Simulation summary

[TM] In2SbTe (space group No. 123): electronic DOS in a window of about ±0.2 eV centered on the Fermi energy = 0.337 states/eV per atom, average band velocity magnitude at E_F = 9.830 10⁵ m/s